Task: estimate the rev-vdW-DF2//r²SCAN+rVV10 result for the reaction SiMe3(NMe2) → SiMe3* + NMe2* (dissociative adsorption) on pristine Cu(100) surface (1.01 nm² cell) (remark: not checked against measurements).
Answer: adsorption energy of the reactant before it reacts (negative values mean binding) -0.76 eV and product energy referenced to the separated reactants -0.35 eV

Task: estimate the HSE06 ΔSCF on r²SCAN+rVV10 geometries result for a Cl atom (in AlCl2; bonded to Al) of reacted AlCl3 (split into AlCl2 (on O) and Cl (on Si)) on SiO2 (amorphous, dried, strained and exposed Si, free OH: 1.4/nm²) (coverage 0.69 per nm²) (remark: not checked against measurements; one small patch, and a learned potential made the glass; the surface is metastable, as it has a lower form; other products may be lower).
Answer: chemical shift ΔE_b of the chlorine 2p3/2 binding energy relative to chlorine bonded to aluminum in AlCl3 vapour -1.80 eV

Task: estimate the rev-vdW-DF2 result for COOH* → CO2* + H* on Al/Sc-terminated Al3Sc(111).
Answer: O–H distance in the transition state, breaking bond 1.38 Å, ν_imag of the transition state (magnitude, slab frozen) 1394 cm⁻¹, q_Bader(ads) at the TS -1.56 e and zero-point energy correction to the forward activation energy -0.19 eV

Q: What does transition-state theory on optB88-vdW//r²SCAN+rVV10 give for the reaction O-H* + HfI4 → O-HfI3* + HI on β-Si3N4(0001) surface terminated with 6.0 OH nm⁻² and 6.0 NH nm⁻² (1.50 nm² cell, gas at 10 Pa) (remark: not checked against measurements; the slab has a lower form)?
A: The Arrhenius-form activation energy for release of the gaseous product from the surface at 250 °C is 0.38 eV and the log10 k_des (k_des in s⁻¹) for the gaseous product at 250 °C is 11.0.